HSE12s gives ordered Ta0.5Nb0.5As0.5P0.5 (space group #25) (-3% isotropic strain within the (001) plane) a volume of 15.9 Å³/atom.
BLYP predicts that MgCu2SiSeTe3 (space group #8) has a volume of 28.7 Å³/atom.
DFT-HSE06 predicts that Co5Ir (space group #12) (remark: doubtful) has a formation energy of -0.20 eV/atom.
DD-RSH-CAM+SOC gives Ba3P2O2Se6 (space group #164) (+1.5% isotropic strain within the (0001) plane) a calculated band gap of 2.66 eV.
DFT-PBEsol predicts that Hf3TiCN3 (space group Pmmm) has an elastic Debye temperature of 582.2 K.
DFT-HSE06 gives Hf2N2O (space group I4/mmm) (remark: without LO-TO splitting) a highest zone-center phonon frequency of 802 cm-1.
DFT-PBEsol predicts that RbNa2NbO4 (space group I-42m) has a shear modulus (Hill average) of 18.41 GPa, a Young's modulus (Hill average) of 47.87 GPa, an elastic constant C11 of 92.55 GPa, an elastic constant C12 of 26.22 GPa and an elastic constant C13 of 26.92 GPa.
DFT-r2SCAN predicts that AlBN2 (space group R3m) (at 15 GPa) has a volume of 7.8 Å³/atom.